SrPbTi2O6 (Pmm2, #25) / PET-OMat-S (machine-learned potential) (remark: doubtful: it relaxed to a cell whose proportions differ from the given one's by over 8%; without LO-TO splitting) / highest Γ-point phonon frequency 749 cm^-1